crystal, space group, system, functional, remark, result
La2YB6, R-3m, -, r²SCAN, -, mean atomic volume 13 Å³/atom
Ba2Pt3PdGa4, C222, "Sn substituting for Ga (site 3 of 3), 1 in 12", PBEsol, -, substitution energy E_sub 0.0 eV
orthorhombic BrO7Pb4, #44, near configuration, r2SCAN+D3(BJ), doubtful: it includes the strain energy of another functional's geometry, pair binding energy (negative = bound) 1.309 eV
Sr3Pd2Sn3, C2/m, -, PET-MAD-S 1.6 (machine-learned potential), without LO-TO splitting, highest optical phonon frequency at Γ 202 1/cm
hexagonal Al3AuIr2Zr3, #189, "(10-10) face, 6.3 Å thick layer", r²SCAN, -, surface energy σ 2.2 J/m²
monoclinic Ge2HfN8Si3, #12, "neutral germanium on the silicon site (4-fold site), supercell size: 56 atoms, reference: pure elements", r²SCAN, -, formation energy E_f 2.0 eV
monoclinic Cd3Hg3S2Te4, #6, "substitutional chlorine impurity at the tellurium site (site 3 of 4), 1 out of 8", MACE-MPA-0 (machine-learned potential), -, substitution energy E_sub -0.7 eV
orthorhombic Mg3O8V2, #64, "substitutional gallium impurity at the magnesium site (site 2 of 2), 1 out of 6", r²SCAN, -, "lattice parameter a 6.001 Å; length of lattice vector b 11.43 Å; lattice constant c 8.285 Å; ⟨d_NN⟩ (dopant site, 6-fold coordination) 2.003 Å; per-atom volume change ΔV/V_0 -0.658 %"
TaCu3Zn2, P4/mmm, "neutral Zn vacancy, 24-atom cell, from the pure elements", HSE06, doubtful: it includes the strain energy of another functional's geometry, formation energy E_f 1.5 eV
tetragonal Al6SrZn2, #123, "neutral strontium on the aluminum site (site 1 of 3), 36 atoms per supercell", r²SCAN, -, average displacement of first-nearest-neighbor atoms away from the defect site 0.170 Å; maximum change in position of a host atom 0.201 Å
orthorhombic Bi2Hf3Pd4Sb2, #42, "substitutional tantalum impurity at the hafnium site (site 2 of 2), 1 out of 9", GAM, -, calculated energy gap between occupied and unoccupied states 0.000 eV
Pd2AsTe, P21/c, -, OFR2, -, density of states N(E) averaged over approximately E_F ± 0.4 eV 0.484 states/eV per atom